{"compound": "ZnCd5STe5", "space_group": "Pmm2", "method": "HSE06", "calculated widest gap in the density of states around EF [eV]": 1.484, "calculated occupied-unoccupied gap [eV]": 1.484}